First-principles data

- hexagonal La2O3 (P-3m1), Hf on La's site next to interstitial O, charge 0, spin 1/2, about Cs symmetry, nucleus: La with 7 O at 2.33 to 2.92 Å, 5.27 Å from the atom with the most spin: PBEsol on HSE06 geometries (remark: this charge is never the stable one; the isotropic part lacks core polarization) isotropic part of the ¹³⁹La hyperfine tensor -5.06 MHz, ¹³⁹La dipolar hyperfine term A_dip (A∥ = A_iso + 2A_dip) 0.39 MHz